{"compound": "V4TaB6", "space_group": "Cmmm", "method": "r2SCAN meta-GGA", "absorption of a small sphere in water (400 to 700 nm) [μm²/μm³]": 13, "absorption of a small sphere in water (700 to 1350 nm) [μm²/μm³]": 4.8}
{"compound": "Nb2Sc5C5", "space_group": "C2/m", "method": "r2SCAN meta-GGA", "mean Bader basin volume (Sc) [Å³]": 10.4, "mean Bader basin volume (Nb) [Å³]": 14.8, "mean Bader basin volume (C) [Å³]": 16.2}
{"compound": "FeCrSi", "space_group": "Cmmm", "method": "HSE06 hybrid DFT", "calculated band gap [eV]": 0.00}
{"compound": "YRuB2", "space_group": "Pnma", "method": "r2SCAN meta-GGA", "formation energy [eV/atom]": -0.65}
{"compound": "Zn2Ru4HfGe", "space_group": "P4/mmm", "method": "r2SCAN meta-GGA", "electrons per atom (filled shells, Ge 4s)": 1.3, "band centre from the Fermi level (filled shells, Ge 4s) [eV]": -9.57, "electrons per atom (filled shells, Ge 4p)": 2.9, "band centre from the Fermi level (filled shells, Ge 4p) [eV]": -4.09}
{"compound": "In5AgS8", "space_group": "C2", "method": "HSE06 hybrid DFT", "calculated least direct gap [eV]": 1.60, "calculated band gap with spin-orbit coupling [eV]": 1.60, "experimental value": "In5AgS8 (Fd-3m): band gap 1.8 eV (Pt-loaded photocatalyst)"}
{"compound": "ordered Mg0.75Zn0.25O", "space_group": "Cmmm", "method": "r2SCAN meta-GGA", "electron mass (along a) [m_e]": 0.33, "electron mass (along c) [m_e]": 0.34, "electron mass (along b) [m_e]": 0.34}
{"compound": "Mo2SmRbO8", "space_group": "Pbcn", "method": "r2SCAN meta-GGA", "mean Bader charge (Rb) [e]": 0.91, "mean Bader charge (Sm) [e]": 2.31, "mean Bader charge (Mo) [e]": 2.74, "mean Bader charge (O) [e]": -1.09}
{"compound": "LaOs2B2", "space_group": "Fddd", "method": "r2SCAN meta-GGA", "plasma frequency [eV]": 2.88, "rms Fermi velocity [×10⁵ m/s]": 4.01, "resistivity times mean free path [×10⁻¹⁶ Ω m²]": 25.3, "lowest plasma frequency [eV]": 2.05, "highest plasma frequency [eV]": 3.22, "resistivity times mean free path along best axis [×10⁻¹⁶ Ω m²]": 20.8}
{"compound": "Bi2PdBa2", "space_group": "C2/m", "method": "r²SCAN+rVV10", "absorption of a small sphere in water (400 to 700 nm) [μm²/μm³]": 14, "absorption of a small sphere in water (700 to 1350 nm) [μm²/μm³]": 7.1}
{"compound": "SnGa4Pt3Sr2", "space_group": "P-4m2", "method": "r2SCAN meta-GGA", "elastic constant (C11) [GPa]": 116, "elastic constant (C12) [GPa]": 66.0, "elastic constant (C13) [GPa]": 84.3, "elastic constant (C33) [GPa]": 139, "elastic constant (C44) [GPa]": 24.8, "elastic constant (C66) [GPa]": 18.7}
{"compound": "Ho4Ir7Ge6", "space_group": "Im-3m", "method": "r2SCAN meta-GGA", "states at the Fermi level [per eV per atom]": 0.30}
{"compound": "C19H14FN3O3", "space_group": "P-1", "method": "r²SCAN+rVV10", "electron mass (at 9° from [11−1]) [m_e]": 3.6, "electron mass (at 26° from [101]) [m_e]": 8.4, "electron mass (at 22° from b) [m_e]": 24}
{"compound": "In9Ga2Sn", "space_group": "P4/mmm", "method": "r2SCAN meta-GGA", "mean Bader charge (In) [e]": 0.05, "mean Bader charge (Ga) [e]": -0.14, "mean Bader charge (Sn) [e]": -0.15}
{"compound": "olivine YNaGeO4", "method": "r²SCAN shifted to the HSE06 gap", "refractive index at 589 nm (along a)": 1.75, "refractive index at 589 nm (along b)": 1.73, "refractive index at 589 nm (along c)": 1.74}
{"compound": "Ca5Ba2", "space_group": "R-3m", "method": "r2SCAN meta-GGA", "shear modulus [GPa]": 8.0, "Young's modulus [GPa]": 20.1, "Poisson ratio": 0.26, "density [g/cm³]": 2.34, "hydrostatic bulk modulus [GPa]": 13.8, "universal anisotropy index": 3.3}